crystal, case, method, remark, result
SrHfO3 crystallized in a perovskite lattice, "P21/c film in (111) orientation, strained +2% along both in-plane directions", DFT (LDA), not checked against measurements, calculated band gap 4.0 eV
polar orthorhombic (space group No. 29) ZrO2 co-substituted with Al (3.12% of cation sites) and Gd (3.12% of cation sites) plus compensating O-site vacancies (1.56% of O sites), "stress-free boundary conditions, one quasirandom Zr30AlGdO63 simulation cell, whole-cell polarization switching that swaps polar and spacer layers", HSE06 on r²SCAN+rVV10 geometries, 4f levels left out, calculated band gap (at the transition state) 5.3 eV
"ZrO2, tetragonal, S.G. P42/nmc, cation sites 3.12% Zn and 3.12% Mo", "cell and ions relaxed to zero stress, single Zr30ZnMoO64 SQS cell", DFT-HSE06, not checked against measurements, calculated band gap (counting any defect levels) 3.8 eV
antipolar orthorhombic (Pbca) Hf0.5Zr0.5O2 doped with 6.25 cat.% Ti, "lattice-matched to the polar phase's (111) plane under +3% biaxial strain, own minimum-energy orientation, cation disorder from a single Hf15Zr15Ti2O64 SQS", HSE06 on r²SCAN+rVV10 geometries, not checked against measurements, calculated band gap (counting any defect levels) 4.5 eV
polar o-Hf0.5Zr0.5O2 with 18.8% of the cations replaced by Al and 4.69% of the O sites left vacant as compensation, "cell and ions relaxed to zero stress, single Hf13Zr13Al6O61 SQS cell", DFT-PBEsol, not checked against measurements, calculated band gap (counting any defect levels) 3.8 eV
Ga-substituted wurtzite Al0.75Sc0.25N (8.33% cation-site substitution), "(0001) film with εxx = εyy = -2% in the film plane, one Al32Sc12Ga4N48 SQS supercell, all dipoles reversed together via the layered hexagonal structure", HSE06 on r²SCAN+rVV10 geometries, -, calculated band gap (at the transition state) 3.0 eV
Ca-substituted perovskite SrTiO3 (4 Ca on Sr sites per 8 formula units), "one quasi-random cell, (001) film at +2% biaxial strain, space group Pm", DD-PBE0 on r²SCAN+rVV10 geometries, not checked against measurements; for one orientation of the dopants, calculated band gap 3.9 eV
"monoclinic ZrO2, space group P21/c, with Mg on 3.12% and Nb on 6.25% of cation sites", "cell and ions relaxed to zero stress, single Zr29Nb2MgO64 SQS cell", DFT-r2SCAN, not checked against measurements, calculated band gap (counting any defect levels) 3.5 eV
Be/F co-substituted rutile TiO2 (1 Ti-site Be and 2 O-site F per 8 f.u.), "lowest-energy config. found, stress = 0, SG Cm", HSE06 on r²SCAN+rVV10 geometries, not checked against measurements, calculated band gap 3.8 eV
"tetragonal P42/nmc phase of HfO2 with 6.25% Ce on cation sites, the dopants filling neighbouring cation planes one after another, planes normal to the polar phase's c axis", "σ = 0, Hf30Ce2O64 supercell", DFT-HSE06, not checked against measurements, calculated band gap (counting any defect levels) 4.3 eV
"Al-substituted rutile TiO2 (8-f.u. supercell, 2 Al_Ti, 1 oxygen vacancy)", "coherent epitaxial (110) film on MoO2, most stable of the arrangements tested, P1 structure", r²SCAN+rVV10, not checked against measurements, calculated band gap 2.9 eV
polar orthorhombic (Pca21) ZrO2, "0% biaxially strained (111) film, homogeneous polarization reversal by polar/spacer layer interchange", HSE06 on r²SCAN+rVV10 geometries, -, calculated band gap (at the transition state) 5.8 eV
polar orthorhombic (Pca21) ZrO2 with La on 6.25% of the cation sites and compensating vacancies on 1.56% of the O sites, "stress-free, one quasi-random Zr30La2O63 cell, uniform polarization reversal through the tetragonal structure", HSE06 on r²SCAN+rVV10 geometries, -, calculated band gap (at the transition state) 4.9 eV
wurtzite-type AlN with calcium substituted on 25% and hafnium on 25% of the cation sites, "cell and ions relaxed to zero stress, single Al24Ca12Hf12N48 SQS cell", DFT-HSE06, this method missed its lab check, calculated band gap (counting any defect levels) 2.8 eV
8-monolayer-thick MoSe2 film with AbA BcB CaC AbA BcB CaC AbA BcB stacking order, "sites labeled bottom to top, uppercase for anions and lowercase for cations", HSE06 on r²SCAN+rVV10 geometries, not checked against measurements, calculated band gap 1.3 eV
"P21/c HfO2 co-doped with 3.12% Al and 3.12% Gd on the cation sublattice, charge-compensated by vacancies on 1.56% of O sites", "cell and ions relaxed to zero stress, single Hf30AlGdO63 SQS cell", HSE06 on r²SCAN+rVV10 geometries, not checked against measurements; 4f levels left out, calculated band gap (counting any defect levels) 5.6 eV
antipolar orthorhombic (Pbca) HfO2 doped with 6.25 cat.% Si, "lattice-matched to the polar phase's (001) plane under +1% biaxial strain, own minimum-energy orientation, cation disorder from a single Hf30Si2O64 SQS", HSE06 on r²SCAN+rVV10 geometries, not checked against measurements, calculated band gap (counting any defect levels) 5.5 eV
tetragonal (P42/nmc) ZrO2 doped with 6.25 at.% Ge (cation basis), "lattice-matched to the polar phase's (111) plane under -1% biaxial strain, own minimum-energy orientation, cation disorder from a single Zr30Ge2O64 SQS", r²SCAN+rVV10, not checked against measurements, calculated band gap (counting any defect levels) 4.7 eV
rutile-structured TiO2 with 1 dysprosium substituted for titanium and 1 interstitially incorporated hydrogen per 8 formula units, "stress-free P1 structure, lowest-energy arrangement identified", DFT (LDA), not checked against measurements; 4f levels left out, calculated band gap 2.2 eV
the 180° domain wall on (10-10) in wurtzite CdSe, the zigzag inversion boundary IDB*, r²SCAN+rVV10, not checked against measurements; small changes of the gap are unreliable, "calculated band gap (of a single domain, on the supercell's k-mesh) 1.1 eV; calculated band gap (with the walls, on the supercell's k-mesh) 1.1 eV; valence band edge relative to a single domain's 0.00 eV; conduction band edge relative to a single domain's 0.03 eV"
"polar o-ZrO2 (Pca2_1) with a cation sublattice that is 12.5% Mo and 6.25% vacant, the vacancies compensating the Mo", "stress-free boundary conditions, one quasirandom Zr26Mo4O64 simulation cell, whole-cell polarization switching that swaps polar and spacer layers", HSE06 on r²SCAN+rVV10 geometries, the band's highest image may be no saddle, calculated band gap (at the transition state) 3.8 eV
monoclinic (P21/c) HfO2 with Pb on 6.25% of the cation sites and compensating vacancies on 3.12% of the O sites, "stress-free, one quasi-random Hf30Pb2O62 cell", DFT (LDA), not checked against measurements, calculated band gap (counting any defect levels) 3.0 eV
"P21/c ZrO2 co-doped with 6.25% Y and 3.12% Ge on the cation sublattice, charge-compensated by vacancies on 1.56% of O sites", "cell and ions relaxed to zero stress, single Zr29Y2GeO63 SQS cell", DFT-HSE06, not checked against measurements, calculated band gap (counting any defect levels) 5.3 eV
wurtzite AlN with Ca on 16.7% of the cation sites and Zr on 16.7% of the cation sites, "stress-free, one quasi-random Al32Ca8Zr8N48 cell", DFT-HSE06, this method missed its lab check, calculated band gap (counting any defect levels) 2.8 eV